First-principles data

Crystal, Symmetry, Functional, Remark, Result
orthorhombic TaVO5(100) deposited on orthorhombic Si2N2O(100), -, r²SCAN+rVV10, -, shortest distance across 1.61 Å
LaTi/Al2O3, -, r2SCAN meta-GGA, a learned potential made the glass; this method failed a lab check: effective work function on HfO₂, effective work function 3.33 eV
orthorhombic Cu3Sn(001)/rhombohedral CsICl2(01-12), -, r²SCAN+rVV10 with HSE06 band edges, this method failed a lab check: a barrier's change between two metals on one substrate, electron barrier 1.78 eV; hole barrier 1.43 eV
"hexagonal Zn(0001) deposited on trigonal La2O3(0001), coincidence cell 2", -, r²SCAN+rVV10, -, shortest distance across 2.20 Å; interface dipole 1.40 eV
R-3m CdCN2(01-12) on Pm-3m SrMnO3(100), -, r²SCAN+rVV10, -, work of separation 1.37 J/m²; shortest distance across 2.04 Å; interface dipole -1.74 eV
rock-salt LaBi(100) deposited on orthorhombic GeAsSe(001), -, r²SCAN+rVV10, -, shortest distance across 3.27 Å; interface dipole -0.404 eV
rhombohedral LiCoO2(0001) deposited on trigonal SrGeTeO6(0001), -, r²SCAN+rVV10, -, work of separation 1.83 J/m²; shortest distance across 1.98 Å; interface dipole 1.40 eV
2D heterostructure WTe2/ZrSe2, -, r²SCAN+rVV10 with HSE06 band edges, "unreliable, as it has next to no gap; this method failed a lab check: barrier for holes", hole barrier from the lower sheet into the upper -1.10 eV
Au3La/SiO2, -, r²SCAN with HSE06 band edges, a learned potential made the glass; doubtful, hole barrier 5.70 eV
Ga2GeSe, I-42d, r²SCAN+rVV10, -, bulk modulus 62 GPa
P4/nmm SnO(001) on Pm-3m SrTiO3(100), -, r²SCAN+rVV10 with HSE06 band edges, -, valence offset (film less substrate) 1.80 eV; conduction offset (film less substrate) -1.29 eV
P-6m2 NbN(10-10) on I41/amd ScVO4(110), -, r²SCAN+rVV10, this method failed a lab check: work of separation, work of separation 1.10 J/m²
2D heterostructure PtTeS/WSeS, -, r²SCAN+rVV10 with HSE06 band edges, -, electron barrier from the lower sheet into the upper -1.20 eV
Fm-3m PbSe(110) on I4/mcm Ba3SiO5(112), -, r²SCAN+rVV10 with HSE06 band edges, -, valence offset (film less substrate) 0.192 eV; conduction offset (film less substrate) -4.44 eV
Ccce AuSn4(010) on P21/c HfO2(11-1), -, r²SCAN+rVV10 with HSE06 band edges, this method failed a lab check: a barrier's change between two metals on one substrate, electron barrier 1.58 eV; hole barrier 4.09 eV
hexagonal NiSb(10-10)/cubic InAs(110), -, r²SCAN+rVV10 with HSE06 band edges, this method failed a lab check: a barrier's change between two metals on one substrate, electron barrier -0.283 eV; hole barrier 0.574 eV
cubic Co2MnSi(110) deposited on perovskite YScO3(100), -, r²SCAN+rVV10, -, shortest distance across 1.90 Å; interface dipole 1.21 eV
2D heterostructure CdBr2/CdPSe3, -, r²SCAN+rVV10 with HSE06 band edges, this method failed a lab check: barrier for holes, hole barrier from the lower sheet into the upper 1.70 eV
trigonal ZrS2(0001) deposited on tetragonal CaO2(001), -, r²SCAN+rVV10, -, work of separation 0.351 J/m²; shortest distance across 3.07 Å; interface dipole 0.0771 eV
antifluorite Li2O(111) deposited on orthorhombic NiFe2O4(011) [spinel (111)], -, r²SCAN+rVV10, -, work of separation 1.06 J/m²; shortest distance across 1.80 Å; interface dipole -2.35 eV
D03 Fe3Si(110) deposited on perovskite GdScO3(100), -, r²SCAN+rVV10, this method failed a lab check: work of separation, work of separation 1.52 J/m²
C2/m In2Ge2O7(010) on R-3 ZnTiO3(0001), -, r²SCAN+rVV10 with HSE06 band edges, -, valence offset (film less substrate) -0.167 eV; conduction offset (film less substrate) -1.05 eV
"Fm-3m Co2MnSi(110) on Pnma CaSnO3(001), fit 2", -, r²SCAN+rVV10, -, shortest distance across 1.70 Å; interface dipole 0.738 eV
"P63/mmc Ti3Al(10-10) on Fm-3m GeTe(100), fit 2", -, r²SCAN+rVV10, -, shortest distance across 2.52 Å; interface dipole -0.440 eV
ZrCuGeSi, P4/nmm, r2SCAN meta-GGA, -, work of adhesion to Zn(0001) by r2SCAN 1.67 J/m²; wetting ratio with Zn(0001) by r2SCAN 2.148
orthorhombic YGe(001) deposited on double perovskite Ca3WO6(10-1), -, r²SCAN+rVV10, -, shortest distance across 2.08 Å; interface dipole 0.356 eV
bcc Na(100)/hexagonal BaNiO3(11-20), -, r²SCAN+rVV10 with HSE06 band edges, this method failed a lab check: a barrier's change between two metals on one substrate, electron barrier 0.420 eV; hole barrier 2.78 eV
tetragonal Ba2Nb5O9(001) deposited on hexagonal Ti2AlC(0001), -, r²SCAN+rVV10, -, work of separation 2.46 J/m²; shortest distance across 2.10 Å; contact potential -1.74 eV
rhombohedral PdCoO2(01-12)/hexagonal LiO(0001), -, r²SCAN+rVV10 with HSE06 band edges, this method failed a lab check: a barrier's change between two metals on one substrate, electron barrier 3.28 eV; hole barrier 1.08 eV
CoI2 (2L), -, r²SCAN+rVV10, -, work of separation 0.219 J/m²; shear stiffness 9.38 GPa/nm; gap between the layers' outermost nuclei 3.54 Å
β-Al0.25Ga1.75O3/β-Al0.75Ga1.25O3 heterostructure on a (001) β-Al0.5In0.25Ga1.25O3 substrate, -, a dielectric-dependent hybrid with spin–orbit coupling, -, electron barrier from the first layer into the second 0.423 eV; theoretical first layer's gap 5.15 eV; theoretical second layer's gap 5.61 eV
interface between Sc0.6Al0.4O1.5 and 4H-SiC, -, r2SCAN meta-GGA, a learned potential made the glass, insulator density 3.34 g/cm³; insulator's optical permittivity 3.52